Computed values

Q: What does PBE+D4 give for KCl (potassium chloride)?
A: The theoretical energy band gap is 5.11 eV.
In experiments on it, the band gap is 8.7 eV (rock salt, mostly low-temperature values).

Task: estimate the DFT (PBE) result for ordered Ga₀.₅Al₀.₅N (space group R3m).
Answer: average volume per atom 11.4 Å³ per atom